Simulation summary

At the DFT-PBEsol level, Ti<sub>Sc</sub> in Heusler ScNi<sub>2</sub>Ga (substituted fraction x = 1/8) shows a DOS near E<sub>F</sub> (about ±0.4 eV) of 0.654 states/eV per atom.

According to DFT-PBEsol, Ir substituting for Pt (next to 12 Pt) in Pt7Cu [Fm-3m] (1 in 28) has a DOS near E<sub>F</sub> (about ±0.4 eV) of 1.144 states/eV per atom.

At the MS0 level, Ga<sub>Pd</sub> in A15 V<sub>3</sub>Pd (12.5% Ga doping) shows a DOS near E<sub>F</sub> (about ±0.4 eV) of 1.068 states/eV per atom.

At the DFT (LDA) level, Zr<sub>Hf</sub> in hafnium niobium carbide (HfNb<sub>2</sub>C<sub>2</sub>) [No. 12] (substituted fraction x = 1/7) shows a DOS near E<sub>F</sub> (about ±0.4 eV) of 0.342 states/eV per atom.

According to HISS, Mn<sub>Sc</sub> in magnesium scandium silicide (MgSc<sub>2</sub>Si<sub>2</sub>) [No. 127] (substituted fraction x = 1/12) has a DOS near E<sub>F</sub> (about ±0.4 eV) of 0.269 states/eV per atom, a spin polarization near E<sub>F</sub> of 8.03 %, a total magnetic moment per cell of 4.208 μB and a highest spin magnetic moment among all atomic sites of 4.485 μB.

At the LAK level, Pd substituting for Pt (site 1 of 2) in Pt4Au3 [R-3m] (6.25% Pd) shows a DOS near E<sub>F</sub> (about ±0.4 eV) of 0.904 states/eV per atom.

At the DFT-PBEsol level, Bi substituting for Ge in ThFe2Ge2 [I4/mmm] (1 in 10) shows a DOS near E<sub>F</sub> (about ±0.4 eV) of 0.829 states/eV per atom.

According to DFT-HSE06, silver chromium manganese selenide (AgCr<sub>4</sub>MnSe<sub>8</sub>) [No. 119] has a DOS near E<sub>F</sub> (about ±0.4 eV) of 0.199 states/eV per atom, a spin polarization near E<sub>F</sub> of 63.49 % and a highest spin magnetic moment among all atomic sites of 4.429 μB.

At the MS-PBEl level, NbVGe2Sb2 [P4mm] shows a DOS near E<sub>F</sub> (about ±0.4 eV) of 0.278 states/eV per atom.

According to DFT-r2SCAN, Ti<sub>2</sub>MoC<sub>2</sub>N [No. 44] has a DOS near E<sub>F</sub> (about ±0.4 eV) of 0.357 states/eV per atom.

According to DFT-PBEsol, Si11C [P3m1] has a DOS near E<sub>F</sub> (about ±0.4 eV) of 0.092 states/eV per atom.

According to HSE12, NbWSe<sub>3</sub>Te [No. 156] has a DOS near E<sub>F</sub> (about ±0.4 eV) of 0.372 states/eV per atom.

At the r²SCAN+rVV10 level, Co<sub>Pt</sub> in platinum palladium indium germanide (PtPd<sub>4</sub>InGe) [No. 123] (substituted fraction x = 1/4) shows a DOS near E<sub>F</sub> (about ±0.4 eV) of 0.332 states/eV per atom, a spin polarization near E<sub>F</sub> of -11.32 %, a total magnetic moment per cell of 2.06 μB and a highest spin magnetic moment among all atomic sites of 2.025 μB.

At the DFT-HSE06 level, V<sub>Ru</sub> (q = 0) in Ru-Pt-Ni-Al compound RuPtNi<sub>2</sub>Al<sub>2</sub> [No. 99] (24 atoms per supercell) shows a DOS near E<sub>F</sub> (about ±0.4 eV) of 0.486 states/eV per atom.

According to optB88-vdW, the Zr-Fe-Co compound Zr<sub>4</sub>FeCo [No. 97] has a DOS near E<sub>F</sub> (about ±0.4 eV) of 1.066 states/eV per atom.

At the DFT-PBEsol level, C<sub>i</sub> (q = 0) in La-Pd-Ga compound LaPdGa<sub>5</sub> [No. 123] (28 atoms per supercell) shows a DOS near E<sub>F</sub> (about ±0.4 eV) of 0.370 states/eV per atom.